Calculated properties

We ran PBE on K2NaAuTe2 (Ibam) and found that its modulus of rigidity is 5.9 GPa and its E-modulus is 15 GPa.

When calcite-type ScBO3 (R-3c) is calculated with r2SCAN, the modulus of rigidity is 86 GPa and the E-modulus is 222 GPa.

We ran r2SCAN+rVV10 on EuI2 (P2_1/c) and found that its modulus of rigidity is 11 GPa and its E-modulus is 27 GPa.

When YCoTe (F-43m) is calculated with r2SCAN, the modulus of rigidity is 58 GPa and the E-modulus is 147 GPa.

We ran r2SCAN+rVV10 on TlSbTe2 (P-1) and found that its modulus of rigidity is 10.9 GPa and its E-modulus is 28.1 GPa.

When Li2TiSiO5 (P-1) is calculated with r2SCAN, the modulus of rigidity is 47 GPa and the E-modulus is 118 GPa.

We ran r2SCAN on LaCuGe (P63/mmc) and found that its modulus of rigidity is 49 GPa and its E-modulus is 123 GPa.

We ran PBE on SmAlO3 (Pnma) (no spin) and found that its modulus of rigidity is 110 GPa and its E-modulus is 273 GPa. In the lab, SmAlO3 (perovskite, Pnma) shows a shear modulus of 123 GPa (isotropic aggregate).

We ran PBE on Mn2TaSi (Fm-3m) and found that its modulus of rigidity is 116 GPa and its E-modulus is 300 GPa.

We ran r2SCAN on ScMgAg (I4mm) and found that its modulus of rigidity is 32 GPa and its E-modulus is 82 GPa.

When Nd4ZnGa3 (Im-3m) is calculated with r2SCAN, the modulus of rigidity is 34.7 GPa and the E-modulus is 87.9 GPa.

We ran r2SCAN+U on CaV2O6 (C2/m) and found that its modulus of rigidity is 29 GPa and its E-modulus is 69 GPa.

We ran PBE on Nd3CoNi2Ga3 (P-62m) and found that its modulus of rigidity is 19 GPa and its E-modulus is 53 GPa.

When LaHgGa (P6_3mc) is calculated with r2SCAN, the modulus of rigidity is 41 GPa and the E-modulus is 101 GPa.

We ran r2SCAN on ScCo3B2 (P6/mmm) and found that its modulus of rigidity is 144.2 GPa and its E-modulus is 358 GPa.

When A15 Ta3Sn is calculated with PBE, the modulus of rigidity is 29 GPa and the E-modulus is 82 GPa.

We ran r2SCAN+rVV10 on CsNbMo2S6 (P-6) and found that its modulus of rigidity is 18 GPa and its E-modulus is 44 GPa.

When TaCrSi (Pnma) (spin-paired calculation) is calculated with r2SCAN, the modulus of rigidity is 111 GPa and the E-modulus is 288 GPa.

When Bi2Hg2Te3 (P-3m1) is calculated with r2SCAN+rVV10, the modulus of rigidity is 10 GPa and the E-modulus is 27 GPa.

When NiBeB (Cmcm) is calculated with PBE, the modulus of rigidity is 106.5 GPa and the E-modulus is 270 GPa.

We ran r2SCAN on ZrPtBe (Pnma) and found that its modulus of rigidity is 72 GPa and its E-modulus is 189 GPa.

When Ni8Zn3Ga3Sn2 (Pm-3m) (no spin) is calculated with r2SCAN, the modulus of rigidity is 43 GPa and the E-modulus is 118 GPa.

When CeBC (Cmcm) is calculated with r2SCAN, the modulus of rigidity is 89 GPa and the E-modulus is 221 GPa.

When M'-type EuTaO4 is calculated with r2SCAN, the modulus of rigidity is 73 GPa and the E-modulus is 189 GPa.

When YZr2B5H (R-3m) is calculated with r2SCAN, the modulus of rigidity is 176 GPa and the E-modulus is 402 GPa.

When AgHgI3 (Cc) is calculated with r2SCAN+rVV10, the modulus of rigidity is 5 GPa and the E-modulus is 14 GPa.

We ran r2SCAN on Rh4Bi3Sb (Pm) and found that its modulus of rigidity is 48 GPa and its E-modulus is 127 GPa.

We ran r2SCAN on LiLaSn (P6_3/mmc) and found that its modulus of rigidity is 29.2 GPa and its E-modulus is 73 GPa.

We ran r2SCAN on ThPt3B (P4mm) and found that its modulus of rigidity is 70 GPa and its E-modulus is 188 GPa.

When K3Cu3As2 (R-3m) is calculated with r2SCAN+rVV10, the modulus of rigidity is 14 GPa and the E-modulus is 37 GPa.

We ran r2SCAN on LiPt2Al (I4/mmm) and found that its modulus of rigidity is 82 GPa and its E-modulus is 212 GPa.

We ran r2SCAN on KAu2Al2 (I4/mmm) (no spin) and found that its modulus of rigidity is 18 GPa and its E-modulus is 49 GPa.